Calculated properties

CuNbO3 (R3c)
functional: r2SCAN meta-GGA
mean electron effective mass: 0.94 electron masses

BaSrZr2O6 (Pmm2)
functional: DFT (PBEsol)
volume: 14.4 Å³ per atom

Mo1 O6 W1 (P4212, #90)
functional: DFT (PBEsol)
lattice constant a: 5.212 Å
lattice constant c: 7.940 Å
density: 5.786 g/cm³
mean distance to the nearest neighbour: 1.819 Å

Li2 Nb1 Se6 Ta1 (R3, #146)
functional: TPSS
hole mass (harmonic mean over directions): 0.461 m_e

Br1 Hg2 I1 (I4mm, #107)
functional: r2SCAN meta-GGA
formation energy: -0.51 eV per atom

Ge1 O4 Si1 (P-421m, #113)
functional: HSE06 hybrid DFT
calculated smallest direct gap: 4.629 eV

Cd1 O2 Sn1 (P4mm, #99)
functional: HSE06@PBE
calculated smallest direct gap: 1.490 eV

As2 Pd1 (C2/c, #15)
functional: PET-OMat-S (machine-learned potential)
formation energy: -0.26 eV per atom